Simulation summary

DD-PBE0 on HSE06 geometries predicts that the $\mathrm{Mg_{Si}}$ defect in diamond cubic elemental silicon (charge 0, spin 1, about C3v symmetry, nucleus: Si with 3 Si at 2.32 to 2.33 Å and 1 Mg at 2.61 Å, with the most spin, mean of 3 alike) (remark: the isotropic part lacks core polarization) has an isotropic hyperfine constant a(²⁹Si) of -28.3 MHz and a silicon-29 dipolar hyperfine coupling constant (A∥ − A$_{iso}$)/2 of -16.5 MHz.